Computed values

| crystal | symmetry | system | theory | r2SCAN Ziman electron-phonon resistivity at 77 K, SOC-corrected where applicable [μΩ·cm] |
|---|---|---|---|---|
| ScHf₂N₃ | Immm | spin-orbit: if heavy | the Boltzmann equation for a metal (r²SCAN, scaled by Ziman's formula, with PBEsol's spin-orbit correction) | 1.11 |